Calculations on MgTa2O6(100) covered by Ni3P(101) with r²SCAN+rVV10 (remark: this method failed a lab check: work of separation) yield a work of separation of 0.942 J/m².